Computed values

1. SnSbF5 (space group #9): DFT-r2SCAN net spin moment 0.00 μ_B/atom
2. Ra2CeOsO6 (space group Fm-3m): DFT-r2SCAN net spin moment 0.00 μ_B/atom
3. La2MgNiO6 (space group #148): DFT-r2SCAN net spin moment 0.00 μ_B/atom
4. Zr8C5O4 (space group #12): DFT-r2SCAN net spin moment 0.00 μ_B/atom
5. Pt2GaO6 (space group P42/mnm): DFT-PBEsol net spin moment 0.00 μ_B/atom
6. W7Sb16O48Te (space group P1): r²SCANh net spin moment 0.00 μ_B/atom
7. Ti2Be2C3 (space group #166): DFT-r2SCAN net spin moment 0.00 μ_B/atom
8. Sr5Si2N6 (space group #15): DFT-r2SCAN net spin moment 0.00 μ_B/atom